rVV10 predicts that TiSn2S2Se4 (space group C2/m) has a bulk modulus of 36 GPa.
MACE-MPA-0 (machine-learned potential) gives Ge4CuSSe4 (space group R3m) a bulk modulus of 26 GPa.